DFT results

| compound | space group | case | functional | remark | result |
|---|---|---|---|---|---|
| Σ59 (553)[1-10] symmetric tilt grain boundary in rock-salt HfN | - | - | RPBE | not checked against measurements; a lower structure may exist; may depend on the cell's size | grain-boundary energy, γGB 1.665 J m⁻² |
| gaseous WCl5(AsH3)⁺ | - | singlet, cation of: (arsine)pentachlorotungsten | ωB97X-D3(BJ) | - | widest Cl–W–Cl angle 163 ° |
| F on O's site in a stack of monoclinic HfO₂(001) between TaC(001) electrodes | - | 2.1 Å from the electrode's outer plane at interface 1, at a site bonded to 2 Hf + 1 Ta, 7.5×10¹³ per cm² | r2SCAN | one site in one model; only metastable here; not checked against measurements | formation energy at the metal gate Fermi level, chemical potentials from F₂ and O₂ molecules 0.34 eV |
| the aqueous cleavage of the Si-N bond of Si(NH2)F2-NHSiH3 (a cluster model of silicon nitride) by H3PO4 | - | 3 further explicit waters, etchant at 1 mol/L, associative path | PBE0-D3(BJ)/SMD//B3LYP-D4 | this method missed its lab check; probably overstates the barrier, as another protonated group would leave first; ωB97M-V's Si-N barriers are far below those from measured etch rates | Gibbs free energy barrier at 25 °C (largest rise from the reactants or any preceding minimum) 41.7 kJ/mol; per-bond log10 TST rate (rate in s⁻¹) for 1 M etchant at T = 25 °C 5.5 |
| clean molybdenum (110) surface | - | reaction MoCl5 → MoCl4* + Cl* at a full inhibitor layer of N,N-dimethylaniline (bound by PhNMe2 → C8H10N* + ½ H2; 2.0 per nm²), less one molecule per cell,, 1.54 nm² cell | r2SCAN+rVV10 | not checked against measurements; other bonds change too | reaction energy to the adsorbed products, relative to the separated reactants -7.68 eV |
| gas-phase dissociation Nb(O)Me⁻ → NbMe + O⁻ | - | - | ωB97M-V//ωB97X-D3(BJ) | not checked against measurements; unsure, as CCSD(T) disagrees; a ground state's spin is unsure | energy of dissociation at 0 K 7.00 eV |
| cubic diamond (C) | - | H-Si pair (Hᵢ–Si_C), in its lowest form at each charge | DD-r2SCAN | - | Ω_rel for q = +1 with EF at the valence-band maximum 12.9 Å³; charge-state +1 relaxation volume, Fermi level pinned to the conduction band edge 13.8 Å³; (dE_f/dε_∥)_min over orientations, (001) biaxial strain, tension positive, q = +1, EF = E_VBM -677 meV/%; (dE_f/dε_∥)_max over orientations, (001) biaxial strain, tension positive, q = +1, EF = E_VBM -673 meV/%; lowest slope of formation energy vs. tensile strain among defect orientations, uniaxial stress along [110], charge +1, Fermi level at the valence band maximum -404 meV/%; upper limit over orientations of the formation energy vs. tensile strain slope, uniaxial stress along [110], charge +1, Fermi energy at the valence band edge -263 meV/% |
| amorphous InGaZnO4 of low density (5.24 g/cm³) | - | O atom (bonded to 2 In, 1 Ga and 1 Zn; 3.83 Å from the defect) at an O vacancy (charge +2; the missing O was bonded to 1 In, 1 Ga and 1 Zn; nearest metals In at 2.6 Å, Zn at 2.9 Å and Zn at 3.4 Å) | HSE06 on r2SCAN geometries | such values missed their lab check; a learned potential made the glass; includes a lasting rearrangement of the glass | ¹⁷O quadrupole coupling constant (C_Q) 5.73 MHz |
| initially bare TiN(100) after substitution of 2.8 N per nm², each by 2 O | - | 0.71 nm² cell | r2SCAN+rVV10 | a rebuilt layer, which a real surface needn't reach | WF 5.08 eV; ΔΦ relative to the unmodified surface 2.28 eV |
| Sc-doped polar orthorhombic HfO₂ (Pca2₁) with Sc on 12.5% of cation sites and charge-compensating vacancies on 3.12% of O sites | - | stress-free, one quasi-random Hf28Sc4O62 cell, single domain, axis 1 the long one and 3 along the polarization as counted from fluorite | PBEsol | not checked against measurements | e33 piezoelectric coefficient -0.90 C m⁻²; e31 piezoelectric coefficient -0.86 C m⁻²; e32 piezoelectric coefficient -0.98 C m⁻²; e15 piezoelectric coefficient -0.07 C m⁻²; e24 piezoelectric coefficient 0.61 C m⁻² |
| the gas-phase dissociative electron attachment e⁻ + NbCl4 → NbCl3 + Cl⁻ | - | - | r2SCAN-D4//ωB97X-D3(BJ) | not checked against measurements | thermodynamic threshold (T = 0 K) 0.68 eV |
| vacuum-separated HfO₂ (001) slab containing 4 cation planes and constructed from the non-centrosymmetric orthorhombic structure (space group Pca2_1) | - | polar axis c, with 2 × (O replaced by 2 F) on each face per 26 Å² cell, faces named by its polarization as cut | r2SCAN+rVV10 | not checked against measurements; the film left that phase as it relaxed, and what it became depends on the search; the k-mesh can miss a band edge | ionization potential (IP) on the positive-polarization side 7.78 eV; IP on the negative side of the polarization 7.77 eV; electron affinity (positive polarization face) 2.85 eV; electron affinity χ of the negatively poled surface 2.84 eV; calculated VBM–CBM gap (counting any surface states) 4.93 eV |
| alpha-quartz SiO2 | P3221 | vacancy of O next to a vacancy of Si, charge -1, spin 1/2, about C1 symmetry, nucleus: O with 1 Si at 1.60 Å, 2.43 Å from the atom with the most spin | HSE06 | - | ¹⁷O A-tensor eigenvalue of smallest magnitude -5.71 MHz; intermediate-magnitude principal value of the ¹⁷O hyperfine tensor -7.34 MHz; principal component of A(¹⁷O) with the largest absolute value -225 MHz; core-polarization contribution to the ¹⁷O isotropic hyperfine coupling constant 61.2 MHz |
| amorphous In-Ga-Zn-O (In:Ga:Zn = 1:2:1) | - | Ga atom (bonded to 4 O; 4.00 Å from the defect) at an O vacancy (charge 0; the missing O was bonded to 3 In and 1 Ga; nearest metals In at 1.3 Å, Ga at 2.0 Å, In at 2.4 Å, In at 2.5 Å and Zn at 3.1 Å) | r2SCAN | such values missed their lab check; a learned potential made the glass | ⁷¹Ga quadrupole coupling constant (C_Q) -25.3 MHz; EFG asymmetry parameter η 0.80 |
| O vacancy in an O-enriched stack of amorphous Al₂O₃ between Mo(110) electrodes, 6.2 extra O per nm² | - | 5.9 Å from the electrode's outer plane at interface 2, in the amorphous Al2O3, at a site bonded to 3 Al, 8.9×10¹³ per cm² | LAK | one site in one model | formal charge state of the defect at the electrode's EF 0.00 e |
| diamond cubic Si | Fd-3m | Be on a lattice site (Be_Si), charge -1, spin 1/2, about C3v symmetry, nucleus: Si with 4 Si at 2.36 to 2.38 Å, 5.77 Å from the atom with the most spin, mean of 3 alike | r2SCAN on HSE06 geometries | probably depends on the cell's size | site spin magnetisation (Voronoi-cell integration) 0.030 electrons |
| interstitial hydrogen in amorphous indium gallium oxide (In:Ga = 2:1) | - | 180-atom sample no. 4 | HISS | a learned potential made the glass; not checked against measurements | E_CBM − ε(+1/-1) for the lowest-energy site at each q (hydride only at q = -1) -0.45 eV; depth of the thermodynamic transition level ε(+1/-1) below the CBM, using the most stable site for each charge -0.34 eV |
| AsEt3 adsorbed on hydroxylated α-Al2O3(0001), with 15.3 bridging OH per nm² | - | coverage 0.73 per nm², intact | RPBE-D3//r2SCAN+rVV10 | not checked against measurements | adsorption energy, defined as E(adsorbate/surface) − E(surface) − E(free adsorbate) -0.75 eV |
| atomic chlorine adsorbed as a layer on Al-terminated Al₃Ti(110) | - | 1.4 nm² cell | RPBE//rev-vdW-DF2 | not checked against measurements; the surface itself rearranges; at best metastable in rev-vdW-DF2; lies above a mixture of thinner and denser layers in rev-vdW-DF2 | adsorbate formation energy averaged over the layer, 7.1 nm⁻², with the chemical potential set by Cl₂(g) -1.88 eV |
| ZnF2(110) | - | ligand transfer F* + BCl3 → Cl* + BFCl2, which hands Cl to a top Zn atom (originally bonded to 5 F), 1.65 nm² cell | r2SCAN+rVV10 | not checked against measurements | reactant adsorption energy before reaction (negative means binding) -1.35 eV; reaction energy from the separated reactants to the separated products -0.86 eV |
| formation of the Cl⁺ fragment ion from gaseous GeClBr⁺ by neutral loss of GeBr | - | - | ωB97M-V//ωB97X-D3(BJ) | not checked against measurements | energy of dissociation at 0 K 7.14 eV |
| the reaction Rh(MeCp)(chd)* + O* → Rh(cyclo[CH2CHCHCHCHCH])(MeCp)* + OH* on Rh(111) | - | chd: 1,3-cyclohexadiene | RPBE//rev-vdW-DF2 | - | reaction barrier referenced to the separately adsorbed reactants 1.22 eV |
| Si-substituted rutile TiO₂ (1 Si_Ti per 16-f.u. cell) | - | stress-free, space group Fmmm, the ideal rutile cell's axes a ≤ b | LDA | not checked against measurements; functionals disagree on whether it's polar; undoped rutile TiO2 comes out much too soft; includes local shifts around the defects | point-charge polarization with formal ionic charges 0.0 μC/cm2 |
| gas-phase dissociation MoO2Cl2(NMe3) → MoOCl2(NMe3) + O | - | - | r2SCAN-D4//ωB97X-D3(BJ) | not checked against measurements; a ground state's spin is unsure | dissociation energy at 0 K 5.94 eV |